DFT results

LDA predicts that PtRhV4 [F-43m] (under biaxial strain of +3.6% in the (001) plane, other dimensions fixed) has an electronic DOS in a window of about ±0.2 eV centered on the Fermi energy of 1.015 states/eV per atom.
WC gives Pb2CSn [Ama2] (under biaxial strain of +1% in the (001) plane) an electronic DOS in a window of about ±0.2 eV centered on the Fermi energy of 0.332 states/eV per atom.
PBEsol gives Pt2Co3Fe3 [Fmmm] (under biaxial strain of -0.75% in the (010) plane) an electronic DOS in a window of about ±0.2 eV centered on the Fermi energy of 1.010 states/eV per atom, a spin polarization P close to the Fermi level of -42.39 %, a maximum atom-resolved spin moment of 2.706 μB, an energy relative to the unstrained structure of 1.269 meV per atom and an average in-plane normal stress (+ tensile, − compressive) of -2.199 GPa.
vdW-DF-cx predicts that Pt3Te4 [R-3m] (constrained to the Pb3Te4 lattice) has an electronic DOS in a window of about ±0.2 eV centered on the Fermi energy of 0.736 states/eV per atom.
HSE06 predicts that ordered Sc3Te0.5Se0.5 [Amm2] has an electronic DOS in a window of about ±0.2 eV centered on the Fermi energy of 0.775 states/eV per atom.
v2-sregTM predicts that Co2Fe3Mn [Pm] has an electronic DOS in a window of about ±0.2 eV centered on the Fermi energy of 0.851 states/eV per atom, a spin polarization P close to the Fermi level of 25.27 % and a maximum atom-resolved spin moment of 2.521 μB.
MS-B86bl predicts that CuMn2Cr [Fm-3m] (remark: doubtful) has an electronic DOS in a window of about ±0.2 eV centered on the Fermi energy of 0.643 states/eV per atom, a mean Fermi velocity ⟨vF⟩ of 4.308 10⁵ m/s, a spin polarization P close to the Fermi level of -14.81 % and a maximum atom-resolved spin moment of 3.631 μB.
WC predicts that Ru2Si [P6_3/mmc] has an electronic DOS in a window of about ±0.2 eV centered on the Fermi energy of 1.333 states/eV per atom.
r2SCAN gives YAgO3 [R-3c] an electronic DOS in a window of about ±0.2 eV centered on the Fermi energy of 0.183 states/eV per atom.
LDA gives NiPtCoCu3 [P4mm] an electronic DOS in a window of about ±0.2 eV centered on the Fermi energy of 1.107 states/eV per atom, a spin polarization P close to the Fermi level of -60.06 % and a maximum atom-resolved spin moment of 1.651 μB.
TPSS gives SnTi2Se6 [P-31m] an electronic DOS in a window of about ±0.2 eV centered on the Fermi energy of 0.317 states/eV per atom.
LAK predicts that SnCd2PbSe4 [Pmmm] has an electronic DOS in a window of about ±0.2 eV centered on the Fermi energy of 0.131 states/eV per atom.
PBEsol gives Co7Nb2 [C2/m] (under biaxial strain of +1.6% in the (100) plane, other dimensions fixed) an electronic DOS in a window of about ±0.2 eV centered on the Fermi energy of 1.463 states/eV per atom, a spin polarization P close to the Fermi level of -50.48 %, a maximum atom-resolved spin moment of 1.027 μB and an average in-plane normal stress (+ tensile, − compressive) of 7.360 GPa.
HSE06 gives Al4Cu5Pt [P3m1] (remark: doubtful) an electronic DOS in a window of about ±0.2 eV centered on the Fermi energy of 0.346 states/eV per atom.
LDA predicts that Pt2NbSSe5 [P3m1] has an electronic DOS in a window of about ±0.2 eV centered on the Fermi energy of 0.300 states/eV per atom.
rSCAN gives Au5Ba2Sb2P [P-4m2] (remark: doubtful) an electronic DOS in a window of about ±0.2 eV centered on the Fermi energy of 0.252 states/eV per atom.
When unstrained Fe2O3 (α, corundum, R-3c) is measured, the ordered moment is 5 μB (for Fe, approximate, neutron diffraction). PBEsol gives α-Fe2O3 ([11-20], [0001] shear strain component = +1.12%) an electronic DOS in a window of about ±0.2 eV centered on the Fermi energy of 0.781 states/eV per atom, a spin polarization P close to the Fermi level of -98.26 % and a maximum atom-resolved spin moment of 0.939 μB.
LDA (VWN) gives GaSc [Pnma] an electronic DOS in a window of about ±0.2 eV centered on the Fermi energy of 0.842 states/eV per atom.
PBEsol gives CrZr3N4 [R-3m] an electronic DOS in a window of about ±0.2 eV centered on the Fermi energy of 0.285 states/eV per atom, a spin polarization P close to the Fermi level of -21.49 % and a maximum atom-resolved spin moment of 2.009 μB.
BEEF-vdW predicts that Sc5As4Te [Immm] has an electronic DOS in a window of about ±0.2 eV centered on the Fermi energy of 0.232 states/eV per atom.
r2SCAN-L predicts that CrAs2Se6 [R3] (under biaxial strain of +1.6% in the (0001) plane) has an electronic DOS in a window of about ±0.2 eV centered on the Fermi energy of 0.521 states/eV per atom, a spin polarization P close to the Fermi level of 76.87 % and a maximum atom-resolved spin moment of 2.617 μB.
HSE06 gives SnCuNi [I4mm] (at a pressure of 8 GPa) an electronic DOS in a window of about ±0.2 eV centered on the Fermi energy of 0.285 states/eV per atom and a mean Fermi velocity ⟨vF⟩ of 9.662 10⁵ m/s.
mBEEF gives η-Sn4Au [Ccce] an electronic DOS in a window of about ±0.2 eV centered on the Fermi energy of 0.420 states/eV per atom.
HSE03 predicts that AgTbLa2 [I4/mmm] has an electronic DOS in a window of about ±0.2 eV centered on the Fermi energy of 0.978 states/eV per atom, a spin polarization P close to the Fermi level of -4.73 % and a maximum atom-resolved spin moment of 6.225 μB.